Simulation summary

At the DD-r2SCAN level, the V_Si defect in 4H-carborundum in P6_3mc (quasi-cubic (k) Si site, total magnetic moment 3 μB for q = -1 and 2 μB for q = -2, metastable configuration for q = -1) (remark: such values missed their lab check) shows a vertical emission energy for radiative electron capture at charge state -1 of 0.59 eV, a vertical photoionization energy for electron emission from charge state -2 of 1.30 eV, a vertical emission energy for radiative hole capture at charge state -2 of 2.20 eV and a vertical optical ionization energy, hole to the valence band, initial charge state -1 of 2.91 eV.

According to r2SCAN, interstitial C in monoclinic HfO2 in P21/c (net spin 0 μB at charge 0 and 1 μB at charge -1, in a metastable form at charge 0) (remark: one charge is never the lowest (negative U); such energies were too low in their lab check) has a vertical emission energy for radiative electron capture at charge state 0 of 0.25 eV and a vertical photoionization energy for electron emission from charge state -1 of 3.07 eV.

At the HSE06 level, the V_Si defect in c-elemental silicon (total magnetic moment 1 μB for q = +1 and 0 μB for q = 0) (remark: the spin is unsure; a lower electronic state was found; may be wrong, to judge by measurements; such energies were too low in their lab check) shows a vertical emission energy for radiative electron capture at charge state +1 of 0.40 eV and a vertical optical ionization energy, hole to the valence band, initial charge state +1 of 0.74 eV.